Calculated properties

Compound	Space group	System	experiment	Theory	Remark	Result
WMoS2Se2	P3m1	-	-	PET-OMAD-S (machine-learned potential)	doubtful: it includes the strain energy of another functional's geometry	E_f -0.8 eV atom⁻¹
w-BAs	-	-	BAs (zincblende, F-43m): band gap = 1.82 eV	GW (G₀W₀@PBE)	-	theoretical bandgap 1.7 eV
gamma-TiAl	-	+1% axial strain in the [100] direction	-	DFT (PBEsol)	-	average DOS within approximately ±0.2 eV of the Fermi level 0.900 states/eV per atom; mean magnitude of the group velocity on the Fermi surface 3.725 10⁵ m/s; E(ε) − E(0) 0.737 meV per atom; uniaxial normal stress (compression negative) 1.609 GPa
CoRuAl2	P4/mmm	-1.5% axial strain in the [001] direction	-	WC	-	theoretical bandgap 0.0 eV
WGeSi	I4mm	-	-	SevenNet-l3i5 (machine-learned potential)	-	min. optical phonon freq. at Γ (imag. as negative) 157.1 1/cm
FePtPdNi	Pmmm	-3.6% biaxial strain parallel to (010)	-	BLYP	-	total magnetic moment per atom 1.1 μB/atom
cubic Rb2S	-	(001) plane strained biaxially by -3%, remaining dimensions unchanged	-	r2SCAN meta-GGA	-	min. optical phonon freq. at Γ (imag. as negative) 85.71 1/cm
Sr2GeCrO6	P-3m1	-	-	BLYP	doubtful: it includes the strain energy of another functional's geometry	E_f -2.2 eV atom⁻¹